Computed values

formula; space group; theory; total magnetic moment per atom [Bohr magnetons per atom]
Mg₂₃Sb₃N₃; P4mm; r2SCAN; 0.00
LiAlO2; P-4m2; r2SCAN; 0.00